Within r²SCAN molecular dynamics, the recoil ejection of SiF from the surface of Si(100)-(2×1), with one H on each dimer atom, then modified (H replaced by F: 5.1 per nm²) (kick along the outward normal to the group SiF as a whole, which has 3 Si-Si bonds to the surface and whose Si lies 1.52 Å below the highest atom, 1.18 nm² cell at 0 K, one trajectory after a recoil of 8.61 eV) is found to have a rise of the SiF (at 100.3 fs) of 3.51 Å and a rise of the SiF (at 125.8 fs) of 4.01 Å.